Simulation summary

bare Ge(100) in the p(2×2) buckled-dimer reconstruction, surface Ge atom (bonded to 3 Ge, and to N of the adsorbate; 0.6 Å below the adsorbate-free surface's top heavy atom) beside the adsorbed product of the step Hf(NMe2)3* → Hf(NMe2)2* + NMe2* (earlier: Hf(NMe2)4 dissociates at its bond to NMe2), coverage = 0.78/nm2 by HSE06 ΔSCF on r2SCAN+rVV10 geometries (remark: its lab check passed, but had no case like this; a 3p hole stands in for the 3d one; the product may have lower forms) -> Ge 3d5/2 binding energy (referenced to the vacuum level of the adsorbate-free surface, calibrated to one measured line) 34.43 eV, Ge 3d5/2 CLS relative to the substrate component 0.61 eV
buckled-dimer Si0.5Ge0.5(100)p(2×2) surface without adsorbates, surface Ge atom (bonded to 3 Si, and to Hf of the adsorbate; 0.2 Å below the adsorbate-free surface's top heavy atom) beside reacted HfCp(NMe2)3 (split into C9H17HfN2 (on Ge) and C2H6N (on Si)), coverage = 0.82/nm2 by HSE06 ΔSCF on r2SCAN+rVV10 geometries (remark: its lab check passed, but had no case like this; one random arrangement of the alloy; a 3p hole stands in for the 3d one; other products may be lower) -> Ge 3d5/2 binding energy (referenced to the vacuum level of the adsorbate-free surface, calibrated to one measured line) 33.60 eV, Ge 3d5/2 CLS relative to the substrate component -0.34 eV